Computed values

## a-InGaZnO (In:Ga:Zn = 1:2:1), O atom (bonded to 2 In and 1 Ga; 3.22 Å from the defect) at an O vacancy (charge 0; the missing O was bonded to 3 In; nearest metals In at 1.8 Å, In at 2.0 Å, In at 2.6 Å, Ga at 3.4 Å and Ga at 4.0 Å)
r²SCAN results
remark: such values missed their lab check; a learned potential made the glass; includes a lasting rearrangement of the glass
¹⁷O QCC (C_Q): 5.29 MHz
asymmetry parameter η of the electric field gradient tensor: 0.28

## amorphous SiO2 with 4.1 OH per nm², C atom (in C6H16NSi; bonded to 3 H and C; one of 2 alike) of the adsorbed product of the step O-H* + SiMe3(NEt2) → O-SiMe2(NEt2)* + CH4, coverage 0.69 per nm²
PBEsol ΔSCF on r2SCAN+rVV10 geometries results
remark: not checked against measurements; one small patch, and a learned potential made the glass; the surface is metastable, as it has a lower form; the product may have lower forms
core-level C 1s binding-energy shift (relative to C bonded to 3 H and C in gaseous SiMe3(NEt2)): -0.22 eV

## clean (110) surface of GaP, reaction Si (adatom) + Ga (top layer) → Si (top layer) + Ga (adatom) (an adatom's exchange into the top layer), 1.25 nm² surface cell
transition-state theory on rev-vdW-DF2//r2SCAN+rVV10 results
remark: not checked against measurements
log10[k(400 °C)/s⁻¹]: 9.2
log10[k(550 °C)/s⁻¹]: 9.9
log10[k(700 °C)/s⁻¹]: 10.3

## 3-hexyne adsorbed on hydroxylated monoclinic HfO2(-111), with 2.3 terminal OH and 2.3 bridging OH per nm², intact molecule, surface coverage 0.76 nm^-2
r2SCAN+rVV10 results
deformation energy of the surface: 0.10 eV
adsorbate preparation energy: 0.05 eV
ΔE$_{int}$ of the deformed adsorbate and slab: -1.09 eV
nonlocal dispersion component of E$_{ads}$: -0.48 eV

## one Ag atom filling a single Ni vacancy 4.0 Å beneath the Ni/Si-terminated (111) facet of NiSi, c > a > b cell setting
BEEF-vdW on rescaled rev-vdW-DF2 geometries results
remark: the same calculation in rev-vdW-DF2 missed its lab check on pure metals
Ag-for-Ni substitutional energy E$_{subst}$ (reference states: pure solid Ag, pure ferromagnetic solid Ni): 2.49 eV

## Al(CH$_3$)/RhAl(110), Al/Rh-terminated surface, surface cell area 1.01 nm²
r2SCAN+rVV10//rev-vdW-DF2 results
remark: not checked against measurements
average formation energy per adsorbate at a coverage of 8.9 nm⁻², relative to bulk Al and gas-phase CH$_4$ and H$_2$: -0.52 eV

## gaseous TeH(OMe), name: hydrido(methoxo)tellurium
ωB97M-V without VV10//ωB97X-D3(BJ) results
electric dipole moment: 1.26 D

## hydroxylated α-Al2O3(0001), with 15.3 bridging OH per nm², Cl atom (in Cl2Zr; bonded to Zr) of the adsorbed product of the step O-H* + O-ZrCl3* → (O)2ZrCl2* + HCl (earlier: ZrCl4 binds at O-H and loses Cl as HCl), coverage 0.73 per nm²
r2SCAN+rVV10 results
remark: the product may have lower forms
r(Cl-Zr): 2.43 Å
vertical position with respect to the top non-H surface atom prior to adsorption: 3.0 Å